Pb_Sn in free-standing monolayer 1T-SnS₂ / rev-vdW-DF2 (remark: not checked against measurements) / formation energy when neutral (from fcc Pb and α-Sn): 1.34 eV
GaN(10-10) at zero adsorbate coverage, etch step Cl2(g) → Cl (on 1 Ga and 1 N) + Cl (on 1 Ga) (Cl2 breaking its Cl-Cl bond), 0.99 nm² cell / r2SCAN+rVV10 (remark: not checked against measurements) / adsorption energy before reaction (negative if bound): -0.91 eV / reaction energy (from the separated reactants to the product): -2.52 eV
gaseous GaCl2(NMe2), name: dichloro(dimethylamido)gallium / ωB97X-D3(BJ) / Hirshfeld charge on the Ga atom: 0.54 e / Hirshfeld charge on each Cl atom: -0.20 e / Hirshfeld charge on the dimethylamido ligand: -0.13 e
one Co atom on free-standing monolayer 1H-WS2 with two neighbouring S vacancies in the upper face, where it lands from below / r2SCAN+rVV10 (remark: this method missed its lab check) / height above the sheet's mid-plane: -2.60 Å
substrate-free film with 6 layers of cations cut parallel to (001) from a theta-phase Al₂O₃ crystal (C2/m), indexed on a 11.8 × 2.9 × 5.6 Å cell, 2×1 cell, with 2 × (O replaced by 2 F) on each face per 34 Å² cell / r2SCAN+rVV10 (remark: not checked against measurements) / mean bond length in cation layer 1 (counted from the surface, mean of both faces): 1.819 Å / mean bond length in cation layer 2 (counted from the surface, mean of both faces): 1.850 Å / mean bond length in cation layer 3 (counted from the surface, mean of both faces): 1.850 Å
reaction MoO₂F(g) + e⁻ → MoOF⁺(g) + O⁻(g) + e⁻ / B2GP-PLYP-D3(BJ)//ωB97X-D3(BJ) (remark: not checked against measurements) / thermochemical threshold energy at 0 K: 13.52 eV
HF-induced Si–Si bond scission in the silicon model cluster Si(OH)₃–SiH₃ in the aqueous phase, 4 further explicit waters, etchant at 1 mol/L, an alternative to the lowest path found, associative path / r2SCAN-D4/SMD//B3LYP-D4 (remark: this method missed its lab check) / Gibbs energy barrier at 25 °C (largest rise from the reactants or any minimum reached first): 66.0 kJ/mol
wurtzite ZnO with Li on 4.17% of the cation sites and Al on 4.17% of the cation sites, stress-free, one quasi-random Zn44Li2Al2O48 cell / r2SCAN+rVV10 (remark: this method missed its lab check) / optical permittivity perpendicular to c: 4.17 / optical permittivity along c: 4.23
vitreous TiO₂, reaction Ti-O + NH3 → Ti-NH2 + H-O of one molecule with one Ti-O bond, at one 2.02 Å bond picked as typical, with the attacked Ti bonded to 6 O, and the leaving O to 3 Ti at angles of 109° and 129° to the bond / rev-vdW-DF2 on r2SCAN+rVV10 geometries (remark: barely checked against measurements; a learned potential made the glass; other bonds change too; probably about 0.2 eV too low, to judge by coupled cluster on molecules; the search is unsure in glasses with a metal; the attacked bond doesn't fully break) / transition-state energy (relative to the free gas and the empty glass): 2.51 eV / activation barrier (from the molecule's lowest state beside the bond): 0.95 eV
clean Mo(110), C atom (bonded to 3 H and In; one of 2 alike) of intact adsorbed InMe3, coverage 0.89 per nm² / PBEsol ΔSCF on r2SCAN+rVV10 geometries (remark: not checked against measurements; partly dissociated, with a bond stretched by over 18%; at best metastable, as a reacted form is lower) / core-level C 1s binding-energy shift (relative to C bonded to 3 H and In in gaseous InMe3, after adding the adsorbate-free surface's work function): -1.68 eV
Ga vacancy with added 2 H near the interface of amorphous SiO2 on amorphous InGaZnO4 (model 2), 2.4 Å into the amorphous InGaZnO4 from interface 1 / hybrid DFT (HSE06) (remark: one site in one model; the defect moves or rebonds away from this site) / net spin moment (charge state +1): 0.00 μB
gas-phase reaction Cr(dmap)3 → Cr(dmap)2 + dmap, dmap: 1-dimethylamino-2-propoxo / r2SCAN-D4//PBE0-D3(BJ) (remark: not checked against measurements) / bond dissociation enthalpy at 298 K: 274.8 kJ/mol
amorphous indium gallium zinc oxide with an atomic ratio of In:Ga:Zn = 10:1:1, O atom (bonded to 1 In, 1 Ga and 1 Zn at 1.86 to 2.07 Å), defect-free, quenched sample 4 / r2SCAN with semicore states (remark: such values missed their lab check; a learned potential made the glass) / quadrupole coupling C_Q of ¹⁷O: 5.54 MHz
otherwise H-terminated 4H-SiC(000-1) with bilayer steps, reaction C2H2(g) → C2H2* (addition to dangling bonds; one C atom bonds to each site) at an atom of a step's edge and a top atom bonded to it (bare Si and bare C), 2.62 nm² cell / transition-state theory on ωB97M-V//r2SCAN+rVV10 (remark: r2SCAN+rVV10 missed its lab check on barriers) / log10 of the rate of crossing the barrier in s⁻¹ (from the gas at 1 Torr, per free site, 1100 °C): 3.3 / log10 of the rate of crossing the barrier in s⁻¹ (from the gas at 1 Torr, per free site, 1350 °C): 3.3 / log10 of the rate of crossing the barrier in s⁻¹ (from the gas at 1 Torr, per free site, 1600 °C): 3.3 / log10 of the rate constant of crossing the barrier in s⁻¹ (from the adsorbed state, 1100 °C): 10.9
gas-phase reaction SiI4 → SiI3 + I / a collision-limit estimate on CCSD(T)//PBE0-D3(BJ) (remark: not checked against measurements) / log10 of an upper bound on the high-pressure rate constant in s⁻¹ (200 °C): -12.0 / log10 of an upper bound on the high-pressure rate constant in s⁻¹ (300 °C): -6.8 / log10 of an upper bound on the high-pressure rate constant in s⁻¹ (400 °C): -3.1
SnCl₂⁺ formation from gas-phase SnFCl₂ (e⁻ + SnFCl₂ → SnCl₂⁺ + F + 2e⁻) / B2GP-PLYP-D3(BJ)//ωB97X-D3(BJ) (remark: not checked against measurements) / thermochemical threshold energy at 0 K: 12.74 eV